Computed values

Crystal	Space group	Method	Result	expt.
Pb6O(BO3)3Br	Pbcm	r²SCAN	magnetic moment 0.0 Bohr magnetons per atom	-
ZnTe, doped with 10^17.4 cm⁻³ P, grown at 1000 °C with anion share 0.43 and 10^0 bar of hydrogen, annealed at 400 °C	-	VASP (PBEsol with hybrid band edges)	log₁₀(p/cm⁻³) 17.51; log10 of the compensating charge density in cm⁻³ 14.6; dopant supersaturation -0.847 eV	-
GaN doped with antimony	-	VASP (HSE06 on PBE+U geometries)	trap energy measured from the top of the valence band 1.189 eV; activation energy for hole capture 0.581 eV; photoluminescence energy 1.78 eV; radiative Cn 1.97 10⁻¹³ cm³/s	-
hexagonal Ba3 Ga1 Ir2	#194	r²SCAN	volumetric mass density 7.78 g/cm^3; energy above the convex hull of competing phases -1 meV atom⁻¹; cohesive energy 4.29 eV per atom; D(EF) 0.59 per eV per atom	-
hexagonal B1 Ir6 Si1 Sn5	#189	r²SCAN	volumetric mass density 13.15 g/cm^3; cohesive energy 5.64 eV per atom; D(EF) 0.269 per eV per atom	-
rhombohedral Hf2 N4 Na1 Zr1	#160	r2SCAN+rVV10	atomic volume 12 Å^3/atom	-
hexagonal K3 Sb1	#194	r2SCAN+rVV10	E_form -0.6 eV per atom	formation enthalpy = -45 kcal/mol (Na3Bi type, 298 K)
GaP grown in a hydrogen ambient (10^−1 bar, 850 °C, anion share 0.45) with Be at a doping level of 10^17.7 cm⁻³ and given a post-growth anneal at 550 °C	-	HSE (33% exact exchange) with charged-cell correction	acceptor binding energy 0.0392 eV	-